Calculated properties

According to HSE06 hybrid DFT, Sn substituting for Sb in Au2Sb in P63/mmc (1 in 8) has a N(E) within ~0.4 eV of E_F of 0.322 states/eV per atom.

At the HSE06 hybrid DFT level, Nb1 O4 V1 in C2/c, #15 (remark: doubtful) shows a calculated largest eigenvalue gap in the neighborhood of the Fermi level of 1.772 eV.